compound  space group  functional  result
Y2Zn3Ga4Al  P-4m2  DFT (r2SCAN)  ρλ product along the least favorable axis 30.5 ×10⁻¹⁶ Ω m²
LiSr3In2  P-3m1  DFT (r2SCAN)  ρλ product along the least favorable axis 42.7 ×10⁻¹⁶ Ω m²; spin polarization of the current -15 %
Nb2CoB2  P4/mbm  DFT (r2SCAN)  ρλ product along the least favorable axis 20.8 ×10⁻¹⁶ Ω m²; spin polarization of the current 3 %
Sc5ZrGa6  Cmmm  DFT (r2SCAN)  ρλ product along the least favorable axis 23.4 ×10⁻¹⁶ Ω m²
Hf2TiNi2Pt2As4  Pm  DFT (r2SCAN)  ρλ product along the least favorable axis 188 ×10⁻¹⁶ Ω m²
Ni4BP  C2/c  DFT (r2SCAN)  ρλ product along the least favorable axis 14.0 ×10⁻¹⁶ Ω m²
Ag6GaAl  R-3  DFT (r2SCAN)  ρλ product along the least favorable axis 14.7 ×10⁻¹⁶ Ω m²
Pd4Ag7Au  P-1  DFT (r2SCAN)  ρλ product along the least favorable axis 14.9 ×10⁻¹⁶ Ω m²